We ran SCC-DFTB (tight binding) on an Ag(1 1 1) slab in Fm$\bar{3}$m (12.0 Å film) and found that its surface energy is 1.08 J/m². As measured, Ag (Fm-3m) has a mean surface energy of 1.14 J/m² (crystal-vapour).
We ran DFT-PBE on a neutral Te vacancy (site 2 of 3) in WMoSTe3 in P3m1 (24-atom cell, from the pure elements) (remark: doubtful: it includes the strain energy of another functional's geometry) and found that its formation energy is 2.00 eV.
When a sheet of Al8Te4SeS3 is calculated with DFT-PBEsol, the hole mass (harmonic mean over directions) is 0.209 m_e.
We ran DFT (LDA) on the (11-20) surface of SnGeSSe in R3m (8.0 Å film) and found that its electron affinity is 4.10 eV.
We ran MS2 on Ag$_{4}$SrAsSb in R3m and found that its density of states within about 0.4 eV of the Fermi level is 0.151 states/eV per atom.
When the (110) surface of C in Fd-3m (3.8 Å film, hydrogen-capped) is calculated with HSE06@PBE, the calculated band gap is 3.58 eV. In experiments on bulk C (diamond, Fd-3m), the band gap is 5.47 eV (300 K).
We ran DFT-r2SCAN on NbMoSe$_{4}$ (niobium molybdenum selenide) in Pmmn (remark: doubtful) and found that its density of states within about 0.4 eV of the Fermi level is 0.468 states/eV per atom.
We ran DFT-PBE on a neutral sulfur vacancy defect (Vac$_\text{S}$) in a sheet of WSSe (36-atom cell) (remark: doubtful) and found that its electron affinity is 3.68 eV.
We ran DFT-PBEsol on a B2 MgAu(1 1 0) slab (4.6 Å film) and found that its surface energy is 0.94 J/m².
When silicon incorporated on the boron sublattice (Si$_\text{B}$) in BAl$_{3}$P$_{2}$As$_{2}$ in P3m1 (1 in 4) is calculated with DFT (LDA) (remark: doubtful: it includes the strain energy of another functional's geometry), the substitution energy is -0.75 eV.
We ran DFT-PBEsol on the (100) surface of NbNiAl2 in I-4m2 (7.5 Å film) and found that its calculated band gap is 0.00 eV.
We ran DFT-r2SCAN on the Hf-Fe compound HfFe$_{2}$ in Fd$\bar{3}$m and found that its density of states within about 0.4 eV of the Fermi level is 0.461 states/eV per atom, its spin polarisation near the Fermi level is -0.04 % and its largest spin moment on one atom is 2.469 μB.